Computed values

LiHS (space group Ama2, no. 40), [001], [010] shear strain component = +2.25% by PBEsol → strain energy 0.536 meV/atom, σ_shear 0.501 GPa
TiPtSi (space group F-43m), -0.8% biaxial strain in the (001) plane by r²SCAN → strain energy 1.619 meV/atom, ⟨σ_∥⟩ (tension positive) -1.851 GPa
Hf2TiSe6 (space group R-3, no. 148), +2.4% [11-20] uniaxial strain by PBE+D3(BJ) → strain energy 3.993 meV/atom, applied uniaxial stress (σ > 0 for tension) 2.462 GPa
Al2AsSb (space group R3m, no. 160), [1-100], [0001] shear strain component = +6.75% by PET-OMAD-S (machine-learned potential) → strain energy 9.639 meV/atom, σ_shear 1.720 GPa
Y3Sc2In3N8 (space group Cm, no. 8), +1% equibiaxial strain in (010) by PBEsol → strain energy 2.803 meV/atom, ⟨σ_∥⟩ (tension positive) 3.677 GPa
In2GaAlSb4 (space group P-4m2, no. 115), under uniaxial strain of +3% in the [001] direction, other dimensions fixed by PBE+D3(BJ) → strain energy 5.575 meV/atom, applied uniaxial stress (σ > 0 for tension) 1.861 GPa
YPtZn (space group I4mm, no. 107), [001], [100] shear strain component = +0.75% by PET-MAD-S 1.6 (machine-learned potential) → strain energy 0.037 meV/atom, σ_shear 0.138 GPa
Sn2PI (space group Pmc2_1, no. 26), -0.75% equibiaxial strain in (100) by r2SCAN+rVV10 (remark: doubtful: it includes the strain energy of another functional's geometry) → strain energy 0.495 meV/atom
MgO, under biaxial strain of +3% in the (111) plane, other dimensions fixed by CHGNet 0.3.0 (machine-learned potential) → strain energy 17.10 meV/atom, ⟨σ_∥⟩ (tension positive) 8.937 GPa
WS2, sheet, +1.5% uniaxial strain in its plane, at right angles to a shortest lattice vector by PBE → strain energy 2.825 meV/atom, σ_2D (uniaxial, tensile positive) 2.035 N/m
BiSbTe3, two-dimensional crystal, both in-plane lattice constants changed by +1.5% by PBEsol → strain energy 3.213 meV/atom, average in-plane stress (tensile positive) 1.054 N/m
Mo2Co2Ni (space group I4/mmm, no. 139), +1.5% equibiaxial strain in (110) by CHGNet 0.3.0 (machine-learned potential) → strain energy 2.094 meV/atom, ⟨σ_∥⟩ (tension positive) 1.662 GPa
tetragonal ZrOS (space group P4/nmm), -2.4% biaxial strain in the (110) plane by MACE-MPA-0 (machine-learned potential) → strain energy 16.90 meV/atom, ⟨σ_∥⟩ (tension positive) -8.487 GPa
In2Al5 (space group R-3m, no. 166), under uniaxial strain of +2.4% in the [11-20] direction, other dimensions fixed by PET-OMAD-S (machine-learned potential) → strain energy 2.566 meV/atom, applied uniaxial stress (σ > 0 for tension) 1.681 GPa
ScCu3Se3 (space group R-3, no. 148), +3% equibiaxial strain in (0001) by PET-OMAD-S (machine-learned potential) → strain energy 13.84 meV/atom, ⟨σ_∥⟩ (tension positive) 3.963 GPa
HfZrO4 (space group P2_1, no. 4), +1.2% equibiaxial strain in (001) by PBEsol → strain energy 4.040 meV/atom, ⟨σ_∥⟩ (tension positive) 5.102 GPa
GeSi5N8 (space group Pm, no. 6), +1% [010] uniaxial strain by PET-OMat-S (machine-learned potential) → strain energy 1.486 meV/atom, applied uniaxial stress (σ > 0 for tension) 4.339 GPa
MgGeN2 (space group R3m, no. 160), -0.8% equibiaxial strain in (0001) by WC → strain energy 1.516 meV/atom, ⟨σ_∥⟩ (tension positive) -2.568 GPa
MoSeTe (space group P-6m2), +1% biaxial strain in the (0001) plane by PBE+D3(BJ) → strain energy 2.387 meV/atom, ⟨σ_∥⟩ (tension positive) 1.821 GPa
P4S5 (space group P21/m), +1.5% uniaxial strain along [001] by r2SCAN+D3(BJ) → strain energy 0.235 meV/atom, applied uniaxial stress (σ > 0 for tension) 0.260 GPa
WS3 (space group Pm-3m, no. 221), +1.5% equibiaxial strain in (001) by GFN1-xTB (tight binding) → strain energy 9.592 meV/atom, ⟨σ_∥⟩ (tension positive) 3.813 GPa
CdAlGaS4 (space group P2, no. 3), +1% [100] uniaxial strain by PBE → strain energy 0.199 meV/atom, applied uniaxial stress (σ > 0 for tension) 0.357 GPa
Ca4ZnO5 (space group I4/mmm, no. 139), under uniaxial strain of +1.6% in the [001] direction, other dimensions fixed by rigid-ion Morse (force field) → strain energy 2.577 meV/atom, applied uniaxial stress (σ > 0 for tension) 3.867 GPa
perovskite-type RbNbO3 (space group Amm2, no. 38), +1.2% [001] uniaxial strain by PET-OMat-S (machine-learned potential) → strain energy 0.372 meV/atom, applied uniaxial stress (σ > 0 for tension) 0.636 GPa
MoSe2, two-dimensional crystal, uniaxial ΔL/L_0 = +0.5% along the in-plane direction orthogonal to a shortest lattice vector by Stillinger-Weber (force field) → strain energy 0.253 meV/atom, σ_2D (uniaxial, tensile positive) 0.514 N/m
Ga2AlInAs3Sb (space group Pmm2, no. 25), under biaxial strain of -4.5% in the (010) plane, other dimensions fixed by PBEsol (remark: doubtful) → strain energy 52.08 meV/atom
Nb2CoInS2 (space group Pm), -1.5% biaxial strain in the (001) plane by SevenNet-0 (machine-learned potential) → strain energy 4.428 meV/atom, ⟨σ_∥⟩ (tension positive) -2.905 GPa
Ba2TiSnO6 (space group P4mm, no. 99), -1% equibiaxial strain in (001) by rigid-ion Morse (force field) (remark: doubtful) → strain energy 2.271 meV/atom, ⟨σ_∥⟩ (tension positive) -2.757 GPa
ZrTi5N6 (space group C2/m, no. 12), -1.2% [010] uniaxial strain by GFN1-xTB (tight binding) → strain energy 0.932 meV/atom, applied uniaxial stress (σ > 0 for tension) -3.915 GPa
LaScNb2O8 (space group I-4, no. 82), +3% [001] uniaxial strain by MACE-MPA-0 (machine-learned potential) → strain energy 3.677 meV/atom, applied uniaxial stress (σ > 0 for tension) 2.999 GPa
cubic BaSnO3, +1.2% equibiaxial strain in (110) by PBE → strain energy 3.448 meV/atom, ⟨σ_∥⟩ (tension positive) 3.276 GPa
anatase-type ZrO2, +3% [001] uniaxial strain by LDA → strain energy 5.045 meV/atom, applied uniaxial stress (σ > 0 for tension) 3.892 GPa